CrAsTe$_3$ [P3m1]
functional: r2SCAN+rVV10
enthalpy of formation: -0.21 eV atom⁻¹

LiCu$_4$FeO$_8$ [R3m]
functional: r2SCAN
enthalpy of formation: -0.98 eV atom⁻¹

RhZnGe [P4/nmm]
functional: r2SCAN
enthalpy of formation: -0.37 eV atom⁻¹

RbCaCl$_3$ [R$\bar{3}$c]
functional: r2SCAN+rVV10
enthalpy of formation: -2.64 eV atom⁻¹

alpha-cristobalite BeF2 [P41212]
functional: r2SCAN
enthalpy of formation: -3.50 eV atom⁻¹
lab value: BeF2 (phase not stated): formation enthalpy -1026.8 kJ/mol (298 K)

Cs$_2$HgO$_2$ [I4/mmm]
functional: r2SCAN
enthalpy of formation: -1.16 eV atom⁻¹

ThC$_7$ [C2/m]
functional: r2SCAN+rVV10
enthalpy of formation: -0.08 eV atom⁻¹

UBeAl [C2/m]
functional: r2SCAN
enthalpy of formation: -0.03 eV atom⁻¹

CrMnSn$_4$ [P4/nbm]
functional: r2SCAN
enthalpy of formation: 0.08 eV atom⁻¹

LaPt2Al [Cmcm]
functional: PBEsol
enthalpy of formation: -1.09 eV atom⁻¹

double perovskite Ca$_2$FeOsO$_6$
functional: r2SCAN+U
enthalpy of formation: -2.31 eV atom⁻¹

LiBeB [P2$_1$/m]
functional: r2SCAN
enthalpy of formation: -0.13 eV atom⁻¹

Mn$_2$IrGe [I4/mmm]
functional: r2SCAN
enthalpy of formation: -0.29 eV atom⁻¹

beta-BiI [C2/m]
functional: r2SCAN+D4
enthalpy of formation: -0.34 eV atom⁻¹
lab value: formation enthalpy -13.33 kcal/mol, or -0.289 eV/atom (298 K)

YTaOs [P4/nmm]
functional: PBE
enthalpy of formation: -0.23 eV atom⁻¹

ZrReAl [Cmcm]
functional: PBE
enthalpy of formation: -0.47 eV atom⁻¹

Fe$_3$O$_2$(BO$_3$) [P2/m]
functional: r2SCAN+U
enthalpy of formation: -1.91 eV atom⁻¹

V2MoCl6 [C2/c]
functional: r2SCAN+U+rVV10
enthalpy of formation: -1.35 eV atom⁻¹

Cs$_2$FeBr$_6$ [Fm$\bar{3}$m]
functional: r2SCAN+U
enthalpy of formation: -1.21 eV atom⁻¹

Tl2Hg3S4 [P1]
functional: r2SCAN+rVV10
enthalpy of formation: -0.24 eV atom⁻¹

Fe$_8$Ge$_3$O$_{16}$ [Cm]
functional: r2SCAN+U
enthalpy of formation: -1.69 eV atom⁻¹

MnCuSn [P4/nmm]
functional: r2SCAN
enthalpy of formation: -0.03 eV atom⁻¹

scheelite-type LiBiF$_4$
functional: PBE
enthalpy of formation: -2.62 eV atom⁻¹

Cs3Co2Fe2O8 [C2]
functional: r2SCAN+U
enthalpy of formation: -1.52 eV atom⁻¹

NaCl-type ZrAs
functional: PBE
enthalpy of formation: -1.10 eV atom⁻¹

MgAlTa$_2$N$_5$ [Cm]
functional: r2SCAN
enthalpy of formation: -1.24 eV atom⁻¹

Sc$_4$Fe$_2$AlSi$_3$ [Cm]
functional: r2SCAN
enthalpy of formation: -0.61 eV atom⁻¹

Na$_8$Li$_{25}$F$_{33}$ [P$\bar{1}$]
functional: r2SCAN+rVV10
enthalpy of formation: -3.10 eV atom⁻¹

BaCu$_2$O$_2$ [I4$_1$/amd]
functional: PBE
enthalpy of formation: -1.35 eV atom⁻¹

CsCl-type LiAg
functional: PBE
enthalpy of formation: -0.22 eV atom⁻¹

(HCl)(C6HO2Cl3) [P1]
functional: r2SCAN+D4
enthalpy of formation: -0.28 eV atom⁻¹

NiF$_3$ [R$\bar{3}$]
functional: PBE+U
enthalpy of formation: -1.80 eV atom⁻¹